Calculated properties

MnSr2SbO6 [I4/m]
functional: r2SCAN
energy of formation: -2.48 eV/atom

Ti3C2P [P63/mmc]
functional: r2SCAN
energy of formation: -1.09 eV/atom

BeHg2Te3 [Cc]
functional: r2SCANh
energy of formation: -0.31 eV/atom

GeSiSe3 [C2/m]
functional: r2SCAN+rVV10
energy of formation: -0.34 eV/atom

CaGeN [P4/nmm]
functional: r2SCAN
energy of formation: -0.78 eV/atom

In2Bi2Se5 [P3m1]
functional: r2SCAN+rVV10
energy of formation: -0.53 eV/atom

Mg4YLi3 [P4/mmm]
functional: r2SCAN
energy of formation: -0.06 eV/atom

CsCl-type LiHg [Pm-3m]
functional: r2SCAN
energy of formation: -0.38 eV/atom
experiment: formation enthalpy = -20.8 kcal/mol, or -0.451 eV/atom

N2S3O [Cc]
functional: optB86b-vdW
energy of formation: 0.07 eV/atom

YRhSi [Pnma]
functional: r2SCAN
energy of formation: -1.11 eV/atom

Na2Al2O7B2 [P-31c]
functional: HSE06
energy of formation: -2.67 eV/atom

kuksite (Pb3Zn3TeO14P2)
functional: r2SCANh
energy of formation: -1.85 eV/atom